Calculated properties

| formula | symmetry | functional | B_0 [GPa] |
|---|---|---|---|
| ScGaTe3 | Pnma | DFT (r2SCAN) | 24 |
| Si16S31 | P1 | r2SCAN+rVV10 | 31 |